| Compound | Symmetry | Functional | ΔH$_f$ [eV per atom] |
|---|---|---|---|
| Sn6SiO8 | F-43m | DFT-r2SCAN | -1.70 |
| LuScCl$_4$Br$_2$ | C2 | PET-MAD-S 1.6+D3(BJ) (machine-learned potential) | -2.47 |